{"compound": "CH3N(C)CHCN(C)CH3 on Co(0001)", "method": "RPBE//rev-vdW-DF2", "remark": "the same calculation in rev-vdW-DF2 missed its lab check", "formation energy (against CH4(g), NH3(g) and H2(g)) [eV]": 10.09}
{"compound": "NH3-mediated Si–O bond scission in the SiO2 model cluster SiF3-OSiH3 in water", "system": "3 further explicit waters, etchant at 1 mol/L, associative path", "method": "r2SCAN-D4/SMD//B3LYP-D4", "remark": "this method missed its lab check", "Gibbs energy of the reactant complex relative to the separated reactants (25 °C) [kJ/mol]": 27.7, "Gibbs energy of the first intermediate relative to the separated reactants (adduct, 25 °C) [kJ/mol]": 3.4, "Gibbs energy of the second transition state relative to the separated reactants (Si-N forms, 25 °C) [kJ/mol]": 35.0, "Gibbs energy of the second intermediate relative to the separated reactants (adduct, 25 °C) [kJ/mol]": -17.1, "Gibbs energy of the third transition state relative to the separated reactants (2 H transfers, 25 °C) [kJ/mol]": 9.6, "Gibbs energy of the third intermediate relative to the separated reactants (adduct, 25 °C) [kJ/mol]": 3.2}
{"compound": "octamethylcyclotetrasiloxane adsorbed on hydroxylated α-Al2O3(0001), with 15.3 bridging OH per nm²", "system": "coverage 0.73 per nm², intact", "method": "RPBE-D3//r2SCAN+rVV10", "remark": "not checked against measurements", "adsorption energy (negative if bound) [eV]": -1.18}
{"compound": "cleavage of the Hf–O bond by aqueous HF2⁻ in the Hf(OH)3-OHf(OH)3 cluster model of HfO2", "system": "3 further explicit waters, etchant at 1 mol/L, a path on which the metal first binds the new group", "method": "ωB97M-V/SMD//B3LYP-D4", "remark": "this method missed its lab check; includes the metal's uptake of water; the metal may hold too few waters; forms with a further bridge, which can be much lower, were left out", "Gibbs energy of the third intermediate relative to the separated reactants (with the bond whole and a new group other than water on the metal, 25 °C) [kJ/mol]": -174.4, "Gibbs energy of the fourth transition state relative to the separated reactants (Hf-O breaks, 25 °C) [kJ/mol]": -126.2, "Gibbs energy of the product complex relative to the separated reactants (25 °C) [kJ/mol]": -128.9}